{"formula": "CrTi₂CN₂", "sg": "Immm, No. 71", "case": "(001)-oriented surface, film thickness 13.3 Å", "xc": "optB88-vdW", "remark": "doubtful: it includes the strain energy of another functional's geometry", "surface energy [J/m^2]": 2.9}
{"formula": "TiV5", "sg": "Cmmm", "case": "(100) surface, 4.3 Å film", "xc": "r²SCAN+D3(BJ)-ATM", "surface energy [J/m^2]": 2.7}
{"formula": "Cu₅NiPt₄", "sg": "C2/m, No. 12", "case": "(100)-oriented surface, film thickness 13.0 Å", "xc": "optPBE-vdW", "remark": "doubtful: it includes the strain energy of another functional's geometry", "surface energy [J/m^2]": 1.8}
{"formula": "CoTiGe", "sg": "Pnma, No. 62", "case": "(100)-oriented surface, film thickness 6.1 Å", "xc": "DFT-LDA", "remark": "doubtful: it includes the strain energy of another functional's geometry", "surface energy [J/m^2]": 2.4}
{"formula": "Sc₄GeS₃", "sg": "I4/mmm, No. 139", "case": "(100)-oriented surface, film thickness 5.2 Å", "xc": "r²SCAN", "surface energy [J/m^2]": 0.7}
{"formula": "AgAuMg₂", "sg": "Fm3̄m, No. 225", "case": "(110)-oriented surface, film thickness 11.5 Å", "xc": "r²SCAN+D3(BJ)-ATM+SOC", "surface energy [J/m^2]": 1.1}
{"formula": "GaAu", "sg": "Pnma, No. 62", "case": "(110)-oriented surface, film thickness 9.3 Å", "xc": "r²SCAN", "surface energy [J/m^2]": 0.8}
{"formula": "CoNb", "sg": "P6₃/mmc, No. 194", "case": "(101̄0)-oriented surface, film thickness 4.3 Å", "xc": "GGA-PBEsol", "surface energy [J/m^2]": 3.0}
{"formula": "ZnPt₂Fe", "sg": "P4/mmm, No. 123", "case": "(110)-oriented surface, film thickness 5.9 Å", "xc": "HSE", "remark": "doubtful: it includes the strain energy of another functional's geometry", "surface energy [J/m^2]": 1.8}
{"formula": "ZnRuSc₄", "sg": "P4/mmm, No. 123", "case": "(101)-oriented surface, film thickness 12.4 Å", "xc": "GGA-PBEsol", "surface energy [J/m^2]": 1.6}
{"formula": "Rh5Cu", "sg": "P4/mmm", "case": "(110) surface, 3.8 Å film", "xc": "r²SCAN+rVV10+SOC", "surface energy [J/m^2]": 2.9}
{"formula": "ZnMgO₂", "sg": "Pmc2₁, No. 26", "case": "(010)-oriented surface, film thickness 16.8 Å", "xc": "GGA-PBEsol", "surface energy [J/m^2]": 1.3}
{"formula": "OsCs₂O₂F₄", "sg": "C2/m, No. 12", "case": "(010)-oriented surface, film thickness 12.6 Å", "xc": "vdW-DF-cx", "remark": "doubtful: it includes the strain energy of another functional's geometry", "surface energy [J/m^2]": 0.4}
{"formula": "Ru₃Cr", "sg": "P6₃/mmc, No. 194", "case": "(0001)-oriented surface, film thickness 8.4 Å", "xc": "GGA-PBEsol", "surface energy [J/m^2]": 2.8}
{"formula": "Zn₃HgTe₄", "sg": "Cm, No. 8", "case": "(010)-oriented surface, film thickness 8.7 Å", "xc": "PBEsol+D3(BJ)", "remark": "doubtful: it includes the strain energy of another functional's geometry", "surface energy [J/m^2]": 0.5}
{"formula": "Ga₅N₂P₃", "sg": "Imm2, No. 44", "case": "(100)-oriented surface, film thickness 7.1 Å", "xc": "GGA-PBEsol", "surface energy [J/m^2]": 0.8}
{"formula": "NiNbZrP", "sg": "P2₁/m, No. 11", "case": "(010)-oriented surface, film thickness 5.3 Å", "xc": "r²SCAN+rVV10", "surface energy [J/m^2]": 2.6}
{"formula": "Pd₇Cr₃", "sg": "C2/m, No. 12", "case": "(110)-oriented surface, film thickness 14.9 Å", "xc": "PET-OMat-S (machine-learned potential)", "remark": "not the ground state", "surface energy [J/m^2]": 1.8}
{"formula": "BeO", "sg": "P63/m", "case": "(0001) surface, 8.3 Å film", "xc": "r²SCAN", "surface energy [J/m^2]": 1.3}
{"formula": "Ga₂NiRhLa", "sg": "P4/nmm, No. 129", "case": "(100)-oriented surface, film thickness 8.5 Å", "xc": "GGA-PBEsol", "surface energy [J/m^2]": 1.5}
{"formula": "Sc₄C₂SSe", "sg": "P6̄m2, No. 187", "case": "(112̄0)-oriented surface, film thickness 8.6 Å", "xc": "r²SCAN+SOC", "remark": "doubtful: it includes the strain energy of another functional's geometry", "surface energy [J/m^2]": 1.7}
{"formula": "Mg4PdZn2", "sg": "R-3m", "case": "(0001) surface, 14.4 Å film", "xc": "GGA-PBEsol", "surface energy [J/m^2]": 0.8}
{"formula": "Nb6WMo5", "sg": "Immm", "case": "(001) surface, 6.8 Å film", "xc": "GGA-PBEsol", "surface energy [J/m^2]": 3.0}
{"formula": "CuIr₂Nb", "sg": "I4/mmm, No. 139", "case": "(100)-oriented surface, film thickness 5.9 Å", "xc": "GGA-PBEsol", "surface energy [J/m^2]": 3.1}